Computed values

1. amorphous oxide with a metal composition of In:Ga:Zn = 2:1:2, O atom (bonded to 1 In, 1 Ga and 2 Zn; 3.65 Å from the defect) at interstitial H (charge -1; as a hydroxyl; nearest metals Ga at 2.5 Å, Ga at 2.6 Å, Zn at 2.7 Å, Zn at 2.7 Å and Zn at 3.0 Å): HSE06 on r2SCAN geometries (remark: such values missed their lab check; a learned potential made the glass; it may ionize in a larger cell; metals trap two of the electrons, and in HSE06 such forms are almost never as stable as charge +1; includes a lasting rearrangement of the glass) ¹⁷O QCC (C_Q) 4.01 MHz